DFT results

At the MGGAC level, Hg2Zn3Se2Te3 (R3m) shows a hole effective mass mh* harmonically averaged over directions of 0.284 m_0.
According to LDA, NbIrPb (F-43m) (remark: doubtful) has a hole effective mass mh* harmonically averaged over directions of 0.381 m_0.
According to rVV10, MgZn4Se4Te (Imm2) has a hole effective mass mh* harmonically averaged over directions of 0.252 m_0.
According to r²SCAN, Mg2Zn3SSe4 (R3m) has a hole effective mass mh* harmonically averaged over directions of 0.372 m_0.
According to r²SCAN, Cu2ZnZrSe4 (I-42m) (remark: doubtful) has a hole effective mass mh* harmonically averaged over directions of 1.907 m_0.
At the r²SCAN level, Pb3S2Se (Immm) (remark: doubtful) shows a hole effective mass mh* harmonically averaged over directions of 0.143 m_0.
At the GGA-PBEsol level, Cs2NaLuI6 (Fm-3m) (remark: doubtful) shows a hole effective mass mh* harmonically averaged over directions of 0.928 m_0.
At the PBEsol+U level, SrPbF6 (R-3m) (remark: doubtful) shows a hole effective mass mh* harmonically averaged over directions of 2.834 m_0.
According to r²SCAN, ordered Ba0.2Ca0.8Te (C2/m) has a hole effective mass mh* harmonically averaged over directions of 0.369 m_0, a modulus of rigidity (Hill average) of 23.49 GPa, a VRH-averaged elastic modulus E of 58.22 GPa, a polycrystalline Poisson's ratio ν (Hill average) of 0.239 and a longitudinal wave speed cL in a polycrystal of 3.914 km/s.
According to r²SCAN, Cu4Zr2Se3S3 (Cm) has a hole effective mass mh* harmonically averaged over directions of 0.678 m_0, a largest normal-mode wavenumber at the simulation cell's Brillouin-zone center of 364.1 cm-1 and an E_mix (ref. Cu2ZrS3 and Cu2ZrSe3, both C2/m) of 9.114 meV atom⁻¹.
According to WC, AuIrS2 (R-3m) has a hole effective mass mh* harmonically averaged over directions of 0.600 m_0.
At the r²SCAN level, CsK3Au2As2 (Pm) (remark: doubtful) shows a hole effective mass mh* harmonically averaged over directions of 2.468 m_0.
At the r²SCAN level, Rb3K3OS2 (Fmm2) shows a hole effective mass mh* harmonically averaged over directions of 0.964 m_0.
At the GGA-PBEsol level, Fr6O2IBr (P-6m2) shows a hole effective mass mh* harmonically averaged over directions of 1.620 m_0, a modulus of rigidity (Hill average) of 4.56 GPa, a VRH-averaged elastic modulus E of 12.12 GPa, a largest normal-mode wavenumber at the simulation cell's Brillouin-zone center of 301.9 cm-1, an E_mix (ref. Fr3OI and Fr3OBr, both P63/mmc) of 1.703 meV atom⁻¹ and a polycrystalline Poisson's ratio ν (Hill average) of 0.329.
At the r²SCAN+D3(BJ)-ATM level, PTaO4 (Cm) shows a hole effective mass mh* harmonically averaged over directions of 1.750 m_0.
At the N12 level, BaZn3O4 (Cmmm) (remark: doubtful) shows a hole effective mass mh* harmonically averaged over directions of 0.877 m_0.
According to GGA-PBEsol, Cu2SnSiO6 (Pmm2) (remark: not the ground state) has a hole effective mass mh* harmonically averaged over directions of 1.629 m_0 and a maximum local spin moment of 0.676 μB.
At the mTASK level, SrCaHf2O6 (Imm2) (remark: doubtful) shows a hole effective mass mh* harmonically averaged over directions of 2.072 m_0.
At the r²SCAN level, TaIrSi (F-43m) shows a hole effective mass mh* harmonically averaged over directions of 0.675 m_0, a modulus of rigidity (Hill average) of 94.80 GPa, a VRH-averaged elastic modulus E of 250.0 GPa, a C11 of 322.7 GPa and a C12 of 183.3 GPa.
At the r²SCAN level, Mg3BeS4 (R-3m) (remark: doubtful) shows a hole effective mass mh* harmonically averaged over directions of 0.668 m_0.
According to GGA-PBEsol, ordered RbI0.5Cl0.5 (Amm2) has a hole effective mass mh* harmonically averaged over directions of 1.630 m_0, a modulus of rigidity (Hill average) of 5.84 GPa, a VRH-averaged elastic modulus E of 15.10 GPa, a largest normal-mode wavenumber at the simulation cell's Brillouin-zone center of 112.4 cm-1, an E_mix (ref. RbI and RbCl, both P63/mmc) of 21.48 meV atom⁻¹ and a polycrystalline Poisson's ratio ν (Hill average) of 0.293.
At the GGA-PBEsol level, GaAlPSb (I2_12_12_1) shows a hole effective mass mh* harmonically averaged over directions of 0.164 m_0, a modulus of rigidity (Hill average) of 37.32 GPa, a VRH-averaged elastic modulus E of 94.21 GPa, a polycrystalline Poisson's ratio ν (Hill average) of 0.262 and an estimated Vickers hardness (empirical correlation) of 5.635 GPa.
At the r²SCAN+D3(BJ) level, HfSe2Br2 (C2/m) (remark: doubtful) shows a hole effective mass mh* harmonically averaged over directions of 1.564 m_0.
According to r²SCAN+D4, Li8SF6 (R-3) (remark: doubtful) has a hole effective mass mh* harmonically averaged over directions of 6.316 m_0.